{"formula": "HfTiSi", "sg": "F-43m", "xc": "PBE", "remark": "without LO-TO splitting", "highest Γ-point phonon frequency [1/cm]": 229}
{"formula": "ordered AlAs0.5Sb0.5", "sg": "P3m1", "case": "+3% uniaxial strain along [1-100]", "xc": "PET-OMat-S (machine-learned potential)", "remark": "without LO-TO splitting", "highest Γ-point phonon frequency [1/cm]": 340}
{"formula": "cubic TaN", "xc": "PBEsol", "remark": "without LO-TO splitting", "highest Γ-point phonon frequency [1/cm]": 410}
{"formula": "Ga2S2Te", "sg": "I4/mmm", "xc": "PET-MAD-S 1.6 (machine-learned potential)", "remark": "without LO-TO splitting", "highest Γ-point phonon frequency [1/cm]": 248}